Computed values

Compound; Space group; System; Theory; Remark; Result; measured
rock-salt yttrium monoantimonide; Fm-3m; neutral yttrium vacancy, 32-atom cell, Y-rich; PET-OMAD-S (machine-learned potential); -; E_form 4.5 eV; -
ferroelectric lithium metatantalate; -; (11-20) surface plane, 7.6 Å film; DFT-LDA; -; calculated minimum direct band gap 3.096 eV; bulk LiTaO3 (R3c): smallest direct gap 4.9 eV (298 K)
ordered Mg0.2Zn0.8O; R3m; neutral zinc interstitial, 30-atom cell; GGA-PBE; -; maximum host-atom displacement Δr_max 0.759 Å; -
ordered ZnS0.5Se0.5; P-4m2; neutral selenium-on-sulfur antisite defect, 32-atom cell; GGA-PBE; -; "mean outward NN displacement Δr around the defect 0.090 Å; maximum host-atom displacement Δr_max 0.090 Å"; -
Ni-Cu-Al compound NiCu2Al; R-3m; (11-20) surface plane, 6.5 Å film; r2SCAN meta-GGA; doubtful: it includes the strain energy of another functional's geometry; surface energy σ 1.5 J m⁻²; -
ScAgSn; P-62m; Pb substituting for Ag, 16.7% Pb; r2SCAN meta-GGA; -; density of electronic states g(E) within roughly 0.4 eV on either side of the Fermi level 0.506 states/eV per atom; -
ZrSi2-type hafnium disilicide; -; -; DFT-LDA; -; density of electronic states g(E) within roughly 0.4 eV on either side of the Fermi level 0.244 states/eV per atom; -
vanadium chromium boride (VCrB4); Immm; -; MACE-MPA-0 (machine-learned potential); -; "polycrystalline shear wave velocity 6.425 km/s; θD from elastic constants 1071 K"; -
MgZnGe2O6; C2/c; -; r2SCAN meta-GGA; -; calculated Eg 3.0 eV; -
ordered Si0.375Ge0.625; P-43m; -; PET-MAD-S 1.6 (machine-learned potential); -; "largest normal-mode wavenumber at the simulation cell's Brillouin-zone center 399.5 cm⁻¹; alloy formation energy referenced to the Fd-3m phases of germanium and silicon 5.304 meV/atom"; -
yttrium scandium nitride (YSc4N5); I4/mmm; neutral yttrium vacancy, 50-atom cell, from the pure elements; DFT-LDA; doubtful: it includes the strain energy of another functional's geometry; E_form 9.5 eV; -
manganese zinc sulfide (MnZnS2); Cm; neutral zinc-on-manganese antisite defect, 32-atom cell, from the pure elements; r2SCAN meta-GGA; doubtful: it includes the strain energy of another functional's geometry; E_form 0.4 eV; -
GeSiCSn; P3m1; -; GGA-PBE; -; "cell parameter a 3.750 Å; c 6.243 Å"; -
rubidium zinc nickel chloride (Rb2ZnNiCl6); P-3; -; DFT-LDA; -; highest spin moment of any atom 1.382 μ_B; -
Co5Ru2Ge2Si2; P3m1; -; optB86b-vdW; -; total magnetic moment per atom 0.2 μB/atom; -
CdI2-type hafnium(IV) selenide; -; 2D form, 1 layer; PBE+D3(BJ); -; E_vac − E_VBM 5.5 eV; -
CdI2; -; S substituting for I in a sheet, under +1% of biaxial strain in its plane, 7.14% S; DFT-LDA; -; E_vac − E_VBM 6.5 eV; -
strontium calcium fluoride (SrCa2F6); I4/mmm; (100) surface plane, 5.9 Å film; PBE+D3(BJ); -; calculated minimum direct band gap 5.432 eV; -
zinc-blende ZnSe; F-43m; (110) surface, 8.1 Å film; GGA-PBE; -; surface energy σ 0.3 J m⁻²; surface energy 0.6 J/m² ((110) face, fracture energy, fracture experiments)
lead dibromide; -; 2D form; r2SCAN meta-GGA; -; "cell parameter a 4.442 Å; mean NN distance 3.057 Å; vertical distance between the top and bottom atoms 3.325 Å; average distance between Pb and its 6 nearest neighbours 3.057 Å"; -
Ti-Nb-Cu compound TiNbCu2; P4mm; -; r2SCAN meta-GGA; -; "cell parameter a 3.125 Å; c 5.973 Å; crystallographic density Dx 7.628 g cm⁻³; mean NN distance 2.594 Å; minimum interatomic distance 2.534 Å"; -
BiSbSeTe2; R3m; -; LDA (VWN); -; calculated minimum direct band gap 0.161 eV; -
ordered AlAs0.5Sb0.5; P-4m2; substitutional selenium on the antimony site, 1 in 8; PET-OMat-S (machine-learned potential); -; substitutional energy -0.9 eV; -
WSSe; R3m; 2D form, 4 layers; DFT-LDA; -; cleavage energy Ecl 0.3 J m⁻²; -
magnesium metasilicate perovskite; -; neutral magnesium vacancy, 40-atom cell, from the pure elements; MACE-MPA-0 (machine-learned potential); -; E_form 7.1 eV; -
BaSr4Al9; R-3m; -; PET-MAD-S 1.6 (machine-learned potential); -; "second-order elastic constant C44 35.01 GPa; largest normal-mode wavenumber at the simulation cell's Brillouin-zone center 311.9 cm⁻¹; formation energy referenced to the R-3m phases of Sr5Al9 and Ba5Al9 -13.73 meV/atom"; -
ferrosoferric oxide; I41/amd; substitutional cobalt on the iron site (4-fold site), 1 in 12; r2SCAN meta-GGA; -; "cell parameter a 5.914 Å; c 8.363 Å; mean distance between the dopant and its 4 nearest neighbours 1.932 Å; relative change in mean atomic volume 0.330 %"; -
ordered CsO3Br0.5Cl0.5; Cm; (010) surface plane, 9.6 Å film; HSE06@PBE; -; E_vac − E_VBM 7.5 eV; -
SnBiSbTe4; R3m; sheet, 2 layers; HSEsol; -; calculated Eg 0.7 eV; -
γ-indium(II) selenide; R3m; 2D form, 2 layers; HSE06@PBE; -; E_vac − E_VBM 6.0 eV; -
W2Ag; P-3m1; (11-20) surface, 9.3 Å film; r2SCAN meta-GGA; -; density of electronic states g(E) within roughly 0.2 eV on either side of the Fermi level 0.820 states/eV per atom; -
rock-salt PbSe; Fm-3m; As substituting for Se, 1 in 16; GGA-PBE; doubtful: it includes the strain energy of another functional's geometry; substitutional energy 1.6 eV; -